Calculated properties

Q: What does r2SCAN+rVV10 give for KTl₂AcBr₆ (P2₁/c, no. 14)?
A: The calculated least direct gap is 4.11 eV and the calculated band gap with spin-orbit coupling is 3.69 eV.

Q: What does HSE give for PbIn2Br2Cl2 (C2/m)?
A: The calculated least direct gap is 2.41 eV, the calculated band gap with spin-orbit coupling is 2.06 eV and the calculated least direct gap with spin-orbit coupling is 2.18 eV.

Measurements on MnO2 (pyrolusite, P42/mnm) find a band gap of 0.25 eV.
Task: estimate the HSE result for manganese dioxide (R3̄m, no. 166).
Answer: calculated least direct gap 3.46 eV

Q: What does HSE give for ThRhBi (F-43m)?
A: The calculated least direct gap is 1.08 eV, the calculated band gap with spin-orbit coupling is 0.89 eV and the calculated least direct gap with spin-orbit coupling is 0.99 eV.